wurtzite cadmium selenide in P63mc, no. 186, point defect Ca_Cd, 1 in 18 by DFT (r2SCAN) -> substitutional energy -2.40 eV
tetragonal Ba5S4Te in I4/m, no. 87 by PET-OMAD-S (machine-learned potential) -> C44 14.46 GPa, maximum phonon frequency at Γ (simulation cell) 203.7 cm-1, Poisson's ratio (Hill) 0.265, polycrystalline P-wave velocity 3.921 km s⁻¹, polycrystalline transverse sound velocity 2.216 km s⁻¹, elastic-constant Debye temperature TD 226.7 K
trigonal Ca2Pd6Ge3 in P31m, no. 157 by DFT-PBEsol -> D(E) averaged from about 0.4 eV below to about 0.4 eV above EF 0.464 states/eV per atom
Ti2Ni2CuAl5 in P4/mbm, (100) surface, 13.0 Å film by hybrid DFT (HSE06) -> D(E) averaged from about 0.2 eV below to about 0.2 eV above EF 0.326 states/eV per atom
rhombohedral Ti2Se3 (10-11) surface in R-3c, no. 167, 10.3 Å film by DFT (r2SCAN) -> ionization potential (IP) 5.09 eV
Pt3Ni3Ge2Si4 in Pmm2 by DFT-PBEsol -> cell length a 3.290 Å, lattice constant b 3.333 Å, c-axis length 14.70 Å
trigonal K2MgCoH6 (11-20) surface in P-3m1, no. 164, 5.7 Å film by SG4 (remark: doubtful: it includes the strain energy of another functional's geometry) -> surface energy per unit area 0.26 J/m2
monoclinic IrCo7Ni2 (100) surface in C2/m, no. 12, 18.7 Å film by DFT-PBEsol -> surface energy per unit area 2.91 J/m2
rhombohedral ThOI2 in R3m, no. 160, atomically thin sheet, 4 layers by rVV10 (remark: doubtful) -> ionization potential (IP) 5.83 eV
hexagonal gallium phosphide, point defect Ta_Ga, 1 in 18 by DFT (r2SCAN) -> total spin magnetic moment of the cell 1.999 Bohr magnetons, largest on-site spin moment 1.084 Bohr magnetons
Cd2HgZnTe4 in Pm, neutral Hg-on-Te antisite (next to 1 Cd, 1 Hg and 2 Zn), 32-atom cell by hybrid DFT (HSE06) -> computed largest energy gap near the Fermi level 1.121 eV, computed energy separation between the highest filled and lowest empty states 1.121 eV
tetragonal ZrNi5As in P4/mmm, no. 123, neutral point defect Ni_Zr, 28-atom cell, from the pure elements by hybrid DFT (HSE06) (remark: doubtful: it includes the strain energy of another functional's geometry) -> energy of formation 1.85 eV
MgCu2Zn4 in I4/mmm, (100) surface, 9.5 Å film by HSE12s (remark: doubtful) -> D(E) averaged from about 0.2 eV below to about 0.2 eV above EF 0.211 states/eV per atom
tetragonal IrIn2 (101) surface in I4/mcm, no. 140, 10.7 Å film by DFT (r2SCAN) -> D(E) averaged from about 0.2 eV below to about 0.2 eV above EF 0.352 states/eV per atom
trigonal ScAu2AgGa2 in P-3m1, no. 164, point defect Zr_Sc, 1 in 6 by hybrid DFT (HSE06) -> D(E) averaged from about 0.4 eV below to about 0.4 eV above EF 0.377 states/eV per atom
tetragonal Sc3RhNi2 (110) surface in P4/mmm, no. 123, 6.6 Å film by hybrid DFT (HSE06) -> work function Φ 3.77 eV